P substituting for Al at the Σ5 (310)[001] symmetric tilt grain boundary in L12 Al3Sc (0.95 solute atoms per nm²) was studied in r²SCAN (remark: not checked against measurements), where its segregation energy at the most favourable site relative to the corresponding bulk Al<sub>3</sub>Sc site, negative if bound equals -1.08 eV.